First-principles data

Task: estimate the DFT-r2SCAN result for HfTaC (P3m1, trigonal).
Answer: volume 14.9 Å³ per atom

Task: estimate the r2SCAN+rVV10 result for InSAt (P21/c, monoclinic).
Answer: volume 34.0 Å³ per atom

Task: estimate the DFT-r2SCAN result for Zr12AuIn3 (P4/mmm, tetragonal).
Answer: volume 21.9 Å³ per atom

Task: estimate the DFT-r2SCAN result for Ni14AlSi (P4/mmm).
Answer: volume 10.6 Å³ per atom

Task: estimate the r2SCAN+rVV10 result for ordered Sr0.75Ca0.25Br1.5Cl0.5 (C2/m, monoclinic).
Answer: volume 34.4 Å³ per atom

Q: What does r2SCAN+U give for AgCrF6 (P-1, triclinic)?
A: The volume is 12.9 Å³ per atom.

Q: What does DFT-r2SCAN give for Ta5V (Cmmm, orthorhombic)?
A: The volume is 17.5 Å³ per atom.

Q: What does DFT-r2SCAN give for PaPdP2 (I4/mmm, tetragonal)?
A: The volume is 17.6 Å³ per atom.